First-principles data

r²SCAN run on (O2)_i in amorphous In–Ga–Zn–O (In:Ga:Zn = 1:2:1), charge -2, as a peroxide ion, with O bonded to Ga at 1.97 Å, Ga at 2.03 Å, and O bonded to Ga at 1.90 Å, Zn at 2.14 Å (remark: a learned potential made the glass) finished: distance between the two bonded oxygen atoms = 1.471 Å, highest harmonic LVM wavenumber of the defect in a rigid host = 883 cm-1, mean Bader charge on those oxygen atoms = -0.71 e
HSE06 on r2SCAN geometries run on a-In–Ga–Zn–O with cation ratio In:Ga:Zn = 2:2:1, O atom (bonded to 2 In, 1 Ga and 1 Zn; 3.82 Å from the defect) at interstitial H (charge -1; as a hydroxyl; nearest metals In at 2.5 Å, In at 2.7 Å, Ga at 2.8 Å, In at 2.8 Å and In at 2.9 Å) (remark: such values missed their lab check; a learned potential made the glass; metals trap two of the electrons, and in HSE06 such forms are almost never as stable as charge +1) finished: C_Q(¹⁷O) = -3.44 MHz
r2SCAN+rVV10 run on amorphous SiO2 film surface with an areal OH density of 4.1/nm², reaction O-H* + Mo(C6H6)2 → O-Mo(C6H6)(C6H6·H)* at a full inhibitor layer of bis(dimethylamino)dimethylsilane (bound by SiMe2(NMe2)2 + H* → SiC4H12N* + C2H7N; 2.1 per nm²), less one molecule per cell,, surface cell area 1.45 nm² (remark: not checked against measurements; a spectator ligand has slipped on or left its metal; a structure isn't fully relaxed; one patch of a glass that a learned potential made; the reference layer relaxed to a lower form; the slab has a lower form) finished: apparent activation energy relative to the separated reactants = 1.29 eV, transition-state energy difference between the inhibited and uninhibited surfaces (inhibited − uninhibited, each at its best site) = 1.28 eV
CCSD(T) with measured sublimation enthalpies run on reaction MoCp(CO)2(NO)(g) + 3/2 O2(g) → Mo(s) + HCN(g) + 6 CO(g) + 2 H2(g) finished: enthalpy of reaction at 298 K = -3.51 eV
r²SCAN run on Ir in Fm-3m, free-standing 0.77 nm thick (100) film, 4-atomic-layer film with current flowing along [011] at 300 K (remark: not checked against measurements) finished: ballistic electrical conductance per unit width with a rigid -0.2 eV shift of the Fermi level = 20.0 G₀/nm, ballistic electrical conductance per unit width with a rigid -0.1 eV shift of the Fermi level = 22.0 G₀/nm, ballistic electrical conductance per unit width with a rigid +0.1 eV shift of the Fermi level = 21.0 G₀/nm, ballistic electrical conductance per unit width with a rigid +0.2 eV shift of the Fermi level = 18.1 G₀/nm
r²SCAN run on a-In–Ga–Zn–O with cation ratio In:Ga:Zn = 10:1:1, O atom (bonded to 4 In; to 3 In without the defect; 2.64 Å from the defect) at an O vacancy holding two H (charge 0; as two H on metals; the missing O was bonded to 4 In; nearest metals In at 2.1 Å, In at 2.2 Å, In at 2.3 Å, In at 2.3 Å and In at 3.4 Å) (remark: such values missed their lab check; a learned potential made the glass) finished: C_Q(¹⁷O) = 2.30 MHz, quadrupolar asymmetry parameter ηQ = 0.80
ωB97X-D3(BJ) run on gaseous W(C6H6)2⁺, doublet, cation of: bis(benzene)tungsten finished: distance from the tungsten centre to a ligand carbon atom = 2.273 Å, C6H6-W-C6H6 angle = 180 degrees
r2SCAN molecular dynamics run on p(2×2)-reconstructed clean Si(100) with buckled dimers, one impact of a neutral 25 eV H atom, θi = 0° from the normal, aim point 0.1 Å off the topmost Si, impact parameter b = 0.10 Å (top Si) and 1.82 Å (Si, 1.4 Å deep), T_slab = 0 K (remark: the pseudopotentials make the closest collision's repulsion too low; one trajectory, not a mean) finished: max. H depth relative to the highest host atom (positive below, negative above) = -0.63 Å, distance of closest approach between the projectile and any Si atom = 0.65 Å, maximum Si recoil energy in the slab = 3.64 eV